Calculated properties

With r²SCAN, we obtain for Y<sub>2</sub>S<sub>2</sub>Te (#164) a Debye temperature from elastic constants of 263.7 K.
Calculations on CdAlAsTe (R3m) with LDA yield a Debye temperature from elastic constants of 241.9 K.
With r²SCAN, we obtain for Hf<sub>2</sub>MoIn (#123) a Debye temperature from elastic constants of 278.0 K.
With PET-OMat-S (machine-learned potential), we obtain for NbMo<sub>2</sub>SiC<sub>4</sub> (#156) (P3m1 chemical order, 30% hetero-pairs) a Debye temperature from elastic constants of 406.8 K.
Calculations on Na<sub>2</sub>PdO<sub>3</sub> (#12) with PBEsol yield a Debye temperature from elastic constants of 503.2 K.
Calculations on CuAlSiTe<sub>4</sub> (#82) with PBEsol yield a Debye temperature from elastic constants of 213.8 K.
Calculations on HfZrB<sub>2</sub> (#123) with PBEsol yield a Debye temperature from elastic constants of 437.5 K.
With r²SCAN, we obtain for SnGe<sub>4</sub>SiN<sub>8</sub> (#82) a Debye temperature from elastic constants of 614.6 K.